Simulation summary

r2SCAN gives Zr36CrGe17N18 in P-6m2 (remark: the magnetic order is undecided) a net magnetic moment of 0.1 μB/atom.
r2SCAN predicts that Y$_{7}$Sn$_{3}$C$_{2}$ in I4/mmm has a net magnetic moment of 0.0 μB/atom.